| Compound | Case | Theory | Remark | Result |
|---|---|---|---|---|
| hydroxylated monoclinic ZrO2(-111), with 4.5 bridging OH per nm² | O atom (bonded to Ru; accepting an H bond from O; one of 2 alike) of intact adsorbed RuO4, coverage 0.75 per nm² | r²SCAN ΔSCF on r²SCAN+rVV10 geometries | not checked against measurements; a bond of the surface opens; less sure, as electrons probably drifted into a level that the hole pulls down | E_B(O 1s) − E_B(O 1s, O bonded to Ru in RuO4 gas) -3.59 eV; O 1s final-state shift (screening part only) vs. Ru-bonded O in RuO4(g) -2.46 eV |
| γ-ZrH | r2SCAN structure | GGA-PBEsol | - | ρ₀λ product along a (constant mean free path approximation) 17.6 ×10⁻¹⁶ Ω m²; resistivity–mean free path product for transport along c, constant-λ approximation 8.39 ×10⁻¹⁶ Ω m²; ρλ (constant λ, from direction-averaged σ) 12.9 ×10⁻¹⁶ Ω m² |